First-principles data

When an uncharged 180° domain wall in an NbOI2-type monolayer of NbOBr2 (at +2% strain along the metal-oxygen chain axis with the other axis held, started within a pair of chains, two walls per 2 cells) is calculated with r2SCAN+rVV10 (remark: not checked against measurements; the wall may be at a saddle, and functionals differ widely), the domain wall energy (negative if stripe domains are favored) is 1.82 meV/Å and the peak polar displacement between the walls normalised to that of the uniformly polarised layer is 0.98.
When an uncharged 180° domain wall in an SnS-type monolayer of SnS (at +4% strain along the armchair axis with the other axis held, started on a row with an upper metal, two walls per 10 cells) is calculated with r2SCAN+rVV10 (remark: not checked against measurements; the wall may be at a saddle, and functionals differ widely), the domain wall energy (negative if stripe domains are favored) is 83.85 meV/Å, the wall width (from the steepest gradient between rows) is 5.1 Å and the peak polar displacement between the walls normalised to that of the uniformly polarised layer is 1.01.
When an uncharged 180° domain wall in a CuInP2S6-type monolayer of CuInP2S6 (at -2% biaxial strain, started between two rows of mobile ions, two walls per 2 cells) is calculated with r2SCAN+rVV10 (remark: not checked against measurements; the wall may be at a saddle, and functionals differ widely), the domain wall energy (negative if stripe domains are favored) is -4.10 meV/Å and the peak polar displacement between the walls normalised to that of the uniformly polarised layer is 1.01.
When an uncharged 180° domain wall in an SnS-type monolayer of GeS (started between two rows, two walls per 6 cells) is calculated with DFT-LDA (remark: not checked against measurements; the wall may be at a saddle, and functionals differ widely), the domain wall energy (negative if stripe domains are favored) is 54.09 meV/Å and the peak polar displacement between the walls normalised to that of the uniformly polarised layer is 0.79.
We ran GGA-PBEsol on an uncharged 180° domain wall in an NbOI2-type monolayer of NbOI2 (started within a pair of chains, two walls per 2 cells) (remark: not checked against measurements; the wall may be at a saddle, and functionals differ widely) and found that its domain wall energy (negative if stripe domains are favored) is 0.05 meV/Å and its peak polar displacement between the walls normalised to that of the uniformly polarised layer is 0.87.
When an uncharged 180° domain wall in an NbOI2-type monolayer of NbOCl2 (started within a pair of chains, two walls per 4 cells) is calculated with GGA-PBEsol (remark: not checked against measurements; the wall may be at a saddle, and functionals differ widely), the domain wall energy (negative if stripe domains are favored) is 0.90 meV/Å, the wall width (from the steepest gradient between rows) is 3.0 Å and the peak polar displacement between the walls normalised to that of the uniformly polarised layer is 1.
When an uncharged 180° domain wall in an SnS-type monolayer of SnSe (at +4% strain along the armchair axis with the other axis held, started between two rows, two walls per 6 cells) is calculated with r2SCAN+rVV10 (remark: not checked against measurements; the wall may be at a saddle, and functionals differ widely), the domain wall energy (negative if stripe domains are favored) is 73.65 meV/Å and the peak polar displacement between the walls normalised to that of the uniformly polarised layer is 0.99.